First-principles data

Ir on Ta's site in amorphous Ta4N, mean over sites by PBEsol on r2SCAN geometries (remark: not checked against measurements; a learned potential made the glass) → ΔE_sub, reference: bulk Ir, bulk Ta -0.03 eV
B in place of one Al atom 2.4 Å below the Al(111) surface, B relaxes off the site by BEEF-vdW on rescaled rev-vdW-DF2 geometries (remark: the same calculation in rev-vdW-DF2 missed its lab check on pure metals; a whole plane shifted sideways, so it may depend on the slab's size; metastable, as a structure with a displaced host atom lies lower) → E_subst for B replacing Al, with μ(B) = E(BH₃, gas) − (3/2)E(H₂, gas) and μ(Al) = E(solid Al) per atom 0.90 eV, segregation energy relative to the equivalent site 4.7 Å below the surface (negative if this site is favored) -0.14 eV
one Ge atom filling a single Si vacancy 3.0 Å beneath the Co/Si-terminated (100) facet of CoSi by RPBE on rescaled rev-vdW-DF2 geometries (remark: the same calculation in rev-vdW-DF2 missed its lab check on pure metals; the clean slab may be magnetic) → substitutional energy of Ge at the Si site (μ_Ge and μ_Si from the pure solids) 1.00 eV
P-doped stepped Ir(211) (one dopant atom on the Ir site 0.7 Å below the surface) by BEEF-vdW on rescaled rev-vdW-DF2 geometries (remark: the same calculation in rev-vdW-DF2 missed its lab check on pure metals) → E_subst for P replacing Ir, with μ(P) = E(PH₃, gas) − (3/2)E(H₂, gas) and μ(Ir) = E(solid Ir) per atom -0.69 eV, segregation energy relative to the equivalent site 4.6 Å below the surface (negative if this site is favored) -1.86 eV
Si-terminated C54-TiSi₂(111) surface with one Si atom at 3.1 Å depth replaced by Sc, a < b < c setting by rev-vdW-DF2 (remark: this method missed its lab check on pure metals; the clean surface is partly reconstructed) → substitutional energy of Sc at the Si site (μ_Sc and μ_Si from the pure solids) 0.54 eV, segregation energy relative to the equivalent site 4.4 Å below the surface (negative if this site is favored) -0.38 eV
single nitrogen atom substituted into the ruthenium lattice 0.7 Å beneath the (101̄0) face, N displaced from the lattice site after relaxation by r2SCAN+rVV10 on rescaled rev-vdW-DF2 geometries (remark: the same calculation in rev-vdW-DF2 missed its lab check on pure metals; metastable, as the impurity lies lower away from the site) → E_subst for N replacing Ru, with μ(N) = E(NH₃, gas) − (3/2)E(H₂, gas) and μ(Ru) = E(solid Ru) per atom 1.87 eV, segregation energy relative to the equivalent site 4.6 Å below the surface (negative if this site is favored) -2.40 eV
single Sb-for-Si substitution in the top atomic layer of the Si-terminated (112) facet of tetragonal-phase WSi₂ by BEEF-vdW on rescaled rev-vdW-DF2 geometries (remark: the same calculation in rev-vdW-DF2 missed its lab check on pure metals) → E_subst for Sb replacing Si, with μ(Sb) = E(SbH₃, gas) − (3/2)E(H₂, gas) and μ(Si) = E(solid Si) per atom -2.12 eV, segregation energy relative to the equivalent site 4.4 Å below the surface (negative if this site is favored) -2.91 eV
C_Al in RhAl(110) (Al/Rh-terminated, site depth 2.2 Å), C displaced from the lattice site after relaxation by rev-vdW-DF2 (remark: this method missed its lab check on pure metals; run without spin, though it may be magnetic) → energy cost of replacing one aluminum atom by carbon, relative to gaseous CH₄ less 2 H₂ and to solid aluminum 5.35 eV, segregation energy relative to the equivalent site 4.3 Å below the surface (negative if this site is favored) -0.92 eV
single tungsten atom substituted into the copper lattice 3.7 Å beneath the (110) face by r2SCAN+rVV10 on rescaled rev-vdW-DF2 geometries (remark: the same calculation in rev-vdW-DF2 missed its lab check on pure metals) → substitutional energy of W at the Cu site (μ_W and μ_Cu from the pure solids) 2.26 eV
Zn_Ni in NiSi(111) (Ni/Si-terminated, site depth 4.0 Å), indices refer to a cell with b < a < c by r2SCAN+rVV10 on rescaled rev-vdW-DF2 geometries (remark: the same calculation in rev-vdW-DF2 missed its lab check on pure metals) → substitution energy ΔE_sub (Zn source: solid Zn, Ni sink: bulk ferromagnetic Ni) 2.09 eV
O in place of one Rh atom 5.2 Å below the Rh(110) surface, O relaxes off the site by r2SCAN+rVV10 on rescaled rev-vdW-DF2 geometries (remark: the same calculation in rev-vdW-DF2 missed its lab check on pure metals) → O_Rh defect formation energy with chemical potentials from gas-phase H₂O minus H₂ for O and the elemental solid for Rh 3.50 eV
single Ir_Si defect 4.5 Å beneath the Si-terminated CoSi₂(111) surface by RPBE on rescaled rev-vdW-DF2 geometries (remark: the same calculation in rev-vdW-DF2 missed its lab check on pure metals; the thin clean slab is slightly more stable with its upper planes slid) → substitutional energy of Ir at the Si site (μ_Ir and μ_Si from the pure solids) 0.25 eV, segregation energy relative to the equivalent site 6.1 Å below the surface (negative if this site is favored) -0.03 eV
single Mg_Si defect 3.0 Å beneath the Si-terminated NiSi₂(111) surface by r2SCAN+rVV10 on rescaled rev-vdW-DF2 geometries (remark: the same calculation in rev-vdW-DF2 missed its lab check on pure metals) → substitutional energy of Mg at the Si site (μ_Mg and μ_Si from the pure solids) -0.43 eV, segregation energy relative to the equivalent site 4.6 Å below the surface (negative if this site is favored) -0.10 eV
B_Si in tetragonal MoSi₂(110) (Mo/Si termination, site depth 4.5 Å) by r2SCAN+rVV10 on rescaled rev-vdW-DF2 geometries (remark: the same calculation in rev-vdW-DF2 missed its lab check on pure metals) → E_subst for B replacing Si, with μ(B) = E(BH₃, gas) − (3/2)E(H₂, gas) and μ(Si) = E(solid Si) per atom 0.77 eV
S_Si in CsCl-type RuSi(110) (Ru/Si termination, site depth 4.2 Å) by r2SCAN+rVV10 on rescaled rev-vdW-DF2 geometries (remark: the same calculation in rev-vdW-DF2 missed its lab check on pure metals) → S_Si defect formation energy with chemical potentials from gas-phase H₂S minus H₂ for S and the elemental solid for Si 2.44 eV
N_Ir in IrSi(011) (Si-terminated, site depth 0.8 Å), lattice parameters b < a < c, N moves off the lattice site on relaxation by BEEF-vdW on rescaled rev-vdW-DF2 geometries (remark: the same calculation in rev-vdW-DF2 missed its lab check on pure metals; run without spin, though it may be magnetic) → E_subst for N replacing Ir, with μ(N) = E(NH₃, gas) − (3/2)E(H₂, gas) and μ(Ir) = E(solid Ir) per atom 2.59 eV
C substituting for one Ni atom 5.2 Å beneath the (100) surface of ferromagnetic Ni, C displaced from the lattice site after relaxation by RPBE on rescaled rev-vdW-DF2 geometries (remark: the same calculation in rev-vdW-DF2 missed its lab check on pure metals) → substitutional formation energy (C from CH₄(g) − 2 H₂(g), Ni to ferromagnetic solid Ni) 3.32 eV
F_Si in ScSi(010) (Sc-terminated, site depth 0.4 Å), axes c < a < b, F relaxes off the site by BEEF-vdW on rescaled rev-vdW-DF2 geometries (remark: the same calculation in rev-vdW-DF2 missed its lab check on pure metals; run without spin, though it may be magnetic) → E_f(F_Si) vs. HF(g) − 0.5 H₂(g) and solid Si -0.92 eV, segregation energy relative to the equivalent site 5.4 Å below the surface (negative if this site is favored) -1.24 eV
single fluorine atom substituted into the palladium lattice 4.5 Å beneath the (111) face by rev-vdW-DF2 (remark: this method missed its lab check on pure metals) → E_f(F_Pd) vs. HF(g) − 0.5 H₂(g) and solid Pd 2.70 eV
single P_Al defect 5.7 Å beneath the Al-terminated NiAl(100) surface by r2SCAN+rVV10 on rescaled rev-vdW-DF2 geometries (remark: the same calculation in rev-vdW-DF2 missed its lab check on pure metals; the clean slab may be magnetic; run without spin, though it may be magnetic) → E_subst for P replacing Al, with μ(P) = E(PH₃, gas) − (3/2)E(H₂, gas) and μ(Al) = E(solid Al) per atom 1.10 eV
Hf_Ti in γ-TiAl(110) (Al termination, site depth 4.2 Å), 4-atom cell indexing by RPBE on rescaled rev-vdW-DF2 geometries (remark: the same calculation in rev-vdW-DF2 missed its lab check on pure metals) → substitutional energy of Hf at the Ti site (μ_Hf and μ_Ti from the pure solids) 0.23 eV
single bromine atom substituted into the tungsten lattice 3.1 Å beneath the (100) face by r2SCAN+rVV10 on rescaled rev-vdW-DF2 geometries (remark: the same calculation in rev-vdW-DF2 missed its lab check on pure metals) → E_f(Br_W) vs. HBr(g) − 0.5 H₂(g) and solid W 5.35 eV
one Cl atom in Mo(100) (substitutional site, top surface layer), Cl displaced from the lattice site after relaxation by RPBE on rescaled rev-vdW-DF2 geometries (remark: the same calculation in rev-vdW-DF2 missed its lab check on pure metals; run without spin, though it may be magnetic; metastable, as the impurity lies lower away from the site) → E_f(Cl_Mo) vs. HCl(g) − 0.5 H₂(g) and solid Mo -0.60 eV, segregation energy relative to the equivalent site 4.6 Å below the surface (negative if this site is favored) -5.29 eV
single N_Al defect 5.8 Å beneath the Al-terminated RuAl(100) surface, N displaced from the lattice site after relaxation by rev-vdW-DF2 (remark: this method missed its lab check on pure metals) → E_subst for N replacing Al, with μ(N) = E(NH₃, gas) − (3/2)E(H₂, gas) and μ(Al) = E(solid Al) per atom 4.55 eV